Simulation summary

Calculations on W on Ga's site with added H near the interface of amorphous Al2O3 on β-Ga2O3(-201) (7.0 Å into the β-Ga2O3 from interface 1) with HSE (remark: one site in one model; the passivant doesn't stay bonded at the defect; its depth differs with its charge; not checked against measurements) yield a binding energy (positive if bound) relative to interstitial H 4.3 Å into the β-Ga2O3 (Fermi level at the VBM of β-Ga2O3) of -1.01 eV and a binding energy (positive if bound) relative to interstitial H 4.3 Å into the β-Ga2O3 (Fermi level at the CBM of β-Ga2O3) of 0.09 eV.
With ωB97M-V/SMD//B3LYP-D4, we obtain for the intermediate in the aqueous oxidation of the Si-H bond of Si(SiH3)F2-H (a cluster model of silicon) by H2O2 with NH3 (3 further explicit waters, etchant at 1 mol/L, its parts already together, multistep oxidation; at this point: adduct) a Wiberg bond index (WBI) for the Si-H bond to the departing group of 0.86, a net atomic charge of the silicon centre from intrinsic atomic orbitals of 1.32 e, a charge of the departing H atom in the intrinsic atomic orbital basis of -0.22 e and a WBI of the newly formed Si–O bond of 0.53.
With B2GP-PLYP-D3(BJ)//ωB97X-D3(BJ), we obtain for gaseous MnCp(CO)(NH3)⁺ (sextet, cation of: ammine(carbonyl)(cyclopentadienyl)manganese) (remark: a ground state's spin is unsure) a quartet-state electronic energy with respect to the sextet state of 0.45 eV.
Calculations on the first intermediate in the aqueous cleavage of the Si-H bond of SiH(OH)2-H by F⁻ (3 further explicit waters, etchant at 1 mol/L, associative path; at this point: adduct) with B3LYP-D4/C-PCM yield a Si(central)–H(leaving) bond length of 1.489 Å, a new-bond length d(Si–F) of 1.779 Å and an angle between the newly formed bond and the leaving-group bond of 88 °.
With rev-vdW-DF2//r2SCAN+rVV10, we obtain for the removal of one surface atom as GeI2(g) on I adsorbed on clean Ge(100)-p(2×2) with tilted dimers, 3.1 atoms/nm² (1.28 nm² cell) (remark: not checked against measurements; an upper bound) a removal energy at the easiest site found, with any ligands taken from the surface of 3.03 eV.
With r²SCAN, we obtain for a substrate-free layer, 1.07 nm thick, parallel to the (10-11) plane of VSi2 (P6222) (23 atomic layers, both faces Si-terminated and cut 0.60 Å above the next Si layer, 300 K, current along [1-210]) (remark: not checked against measurements; magnetic here, unlike the bulk, perhaps spuriously; functionals differ widely on its moments) a ballistic conductance per unit width for a Fermi level shift of -0.2 eV of 4.50 G₀/nm, a ballistic conductance per unit width for a Fermi level shift of -0.1 eV of 3.92 G₀/nm, a ballistic conductance per unit width for a Fermi level shift of +0.1 eV of 2.56 G₀/nm and a ballistic conductance per unit width for a Fermi level shift of +0.2 eV of 2.43 G₀/nm.
Calculations on the gas-phase ligand-exchange TS for SiH3OCH3 + BH3 → SiH4 + BH2OCH3 (singlet path) with ωB97X-D3(BJ) yield a length of the Si-O bond being cleaved of 2.09 Å, a Mayer bond order of the scissile silicon–oxygen bond of 0.38, a length of the B-H bond being cleaved of 1.38 Å, a Mayer bond order of the scissile boron–hydrogen bond of 0.41, a Si···H separation in the nascent bond of 1.59 Å and a BO_Mayer(Si–H) of the forming bond of 0.56.
Calculations on interstitial H (charge +1; 1.0 Å into the amorphous GeO2 from the interface; nearest its centre are H at 0.0 Å, O at 1.0 Å and O at 1.5 Å) in a stack of GeO2/Ge(001) interface with PBEsol on HSE06 geometries (remark: atoms' shifts narrowly missed their lab check; one small model of the interface) yield a defect-induced O 1s BE shift in the initial-state approximation (one atom, 1.0 Å from the defect center) of 1.87 eV, a defect-induced O 1s BE shift in the initial-state approximation (one atom, 1.5 Å from the defect center) of 0.92 eV, a defect-induced Ge 2p BE shift in the initial-state approximation (one atom, 2.3 Å from the defect center) of 0.96 eV, a defect-induced Ge 2p BE shift in the initial-state approximation (one atom, 2.4 Å from the defect center) of 0.68 eV, a defect-induced Ge 2p BE shift in the initial-state approximation (one atom, 2.6 Å from the defect center) of 0.69 eV and a defect-induced O 1s BE shift in the initial-state approximation (one atom, 2.7 Å from the defect center) of 0.72 eV.
Calculations on the reaction Al(dmap)Cl* → AlCl* + dmap* on Al-terminated NiAl(100) (dmap: 1-dimethylamino-2-propoxide) with harmonic transition-state theory on rev-vdW-DF2 (remark: this method missed its lab check on barriers; DFT didn't follow the whole path) yield a log₁₀ of the forward rate constant kf (s⁻¹) at 200 °C of 5.4, a log₁₀ of the forward rate constant kf (s⁻¹) at 300 °C of 6.8, a log₁₀ of the forward rate constant kf (s⁻¹) at 400 °C of 7.7 and a log₁₀(k_−1/s⁻¹), reverse step, per site with θ = 1 for each reacting adsorbate, T = 300 °C of 4.8.
With rev-vdW-DF2, we obtain for Si-terminated hexagonal MoSi2(10-11) with subsurface interstitial Cl (1.4 Cl atoms/nm², most stable site 2.15 to 4.3 Å deep) (remark: metastable, as a structure with a displaced host atom lies over 1 eV lower) a Cl height above the topmost atoms of the clean surface of -4.11 Å, a closest chlorine–silicon contact distance of 2.15 Å, a closest chlorine–molybdenum contact distance of 2.22 Å and a Cl Bader charge of -1.08 e.
Calculations on a single Sb adatom at a B step (with a triangular microfacet) of Al(111) with r2SCAN+rVV10 yield a distance to the closest Al atom at the foot of the step of 2.77 Å and a magnitude of the Hirshfeld spin moment at the step's foot of 0.00 Bohr magnetons.
With r2SCAN on r2SCAN+rVV10 geometries, we obtain for the adsorbed product of the step O-ZnCl* + Sb(SiMe3)3 → O-Zn(Sb(SiMe3)2)* + SiMe3Cl (earlier: ZnCl2 binds at O-H and loses Cl as HCl) on α-cristobalite SiO2(101) with 4.9 single silanols per nm² (coverage 0.61 per nm²) (remark: the product may have lower forms) a vacuum level (VL) shift due to the adsorbate, referenced to the adsorbate-free surface of -0.52 eV.
With r2SCAN on HSE06 geometries, we obtain for the Cd(Ga)-Sc(Ga) associate in GaN (charge 0, spin 1/2, about Cs symmetry, nucleus: Ga with 4 N at 1.93 to 1.95 Å, 1.95 Å from the atom with the most spin, mean of 2 alike) an e²qQ/h for ⁶⁹Ga of 11.8 MHz and a spin density integrated over the atom's Voronoi cell of -0.005 electrons.
With rev-vdW-DF2, we obtain for a bilayer of GaSe-type Ga2SeTe (Se-Ga-Ga-Te from the bottom) on ZrSe2 midway between AbC AccA and AbC BaaB stacking (sites lettered from the bottom, anions in capitals, strained to a common lattice) (remark: not checked against measurements; rough, as the gap is nearly or fully closed; sensitive to the choice of valence shells) an energy relative to AbC AccA stacking of 21.22 meV per unit cell and a vertical distance between the nearest atomic planes of adjacent layers of 3.224 Å.
Calculations on Ge-Si bond oxidation by H2O2 + HF in water (SiGe, cluster model Ge(SiH3)3-SiH3) (3 further explicit waters, etchant at 1 mol/L, its parts already together, multistep oxidation) with B3LYP-D4/C-PCM (remark: this method missed its lab check; ωB97M-V's barriers for Ge and SiGe are far above those from measured etch rates) yield a ΔG at 25 °C from the lower to the upper of the two points defining the ωB97M-V barrier of 117.4 kJ mol⁻¹.
With LAK on r2SCAN geometries, we obtain for an In atom (bonded to 5 O; to 6 O without the defect; 2.57 Å from the defect) at interstitial H (charge -1; as a hydroxyl; nearest metals In at 2.6 Å, In at 2.7 Å, In at 2.7 Å, In at 3.0 Å and In at 3.1 Å) in amorphous oxide with a metal composition of In:Ga:Zn = 4:1:1 (remark: such values missed their lab check, which had only other elements; a learned potential made the glass; it may ionize in a larger cell; metals trap two of the electrons, and in HSE06 such forms are almost never as stable as charge +1) a C_Q(¹¹⁵In) of 235 MHz.